half-Heusler ZrRuSb(110) surface, 15.5 Å film
functional: r²SCAN
work function Φ: 3.91 eV